formula  symmetry  case  method  surface energy [J/m²]
Ta4Al2C3  P-3m1  (01-13) surface  r²SCAN  1.7
SnMoSc4B8Sb (0001)  P3m1, #156  -  r²SCAN  0.3